First-principles data

B3LYP-D4/C-PCM with no outer waters predicts that [Cu(NH2OH)(OH)](aq) (linear, singlet, ligand bound by 1 amine N, protonated at O on N; ligand, in any protonation state: hydroxylamine) has a bond length d(Cu–N) to the amine donor of 1.928 angstrom and a Cu–OH distance of 1.838 angstrom.